[WC] In1 N5 Sc4 (space group C2/m, no. 12), biaxial ε∥ = +0.8%, (001) plane: calculated smallest direct gap = 1.290 eV
[r2SCAN meta-GGA] Mo1 Se1 Te1 (space group P-6m2, no. 187), +2.25% uniaxial deformation along [1-100], cell otherwise fixed: calculated smallest direct gap = 0.580 eV
[GW (G₀W₀@PBEsol)] 2H-CuInO2 (space group P63/mmc): calculated smallest direct gap = 1.889 eV
[GLLB-SC] Nb1 O5 Ta1 (space group Pmc2_1, no. 26), biaxial ε∥ = -1.5%, (001) plane: calculated smallest direct gap = 5.198 eV